Computed values

Crystal & Symmetry & System & Functional & Result \\
\hline
ordered In0.25Ga0.75Sb0.25P0.75 & R3m & - & DFT (LDA) & bulk modulus B 74 GPa \\
Ca2CuO3 & Immm & (0 0 1) surface, 18.1 Å film & DFT-PBEsol & mean nearest-neighbour distance 2.046 Å; height difference between the highest and lowest nuclei in the film 15.89 Å; closest atom–atom distance 1.890 Å \\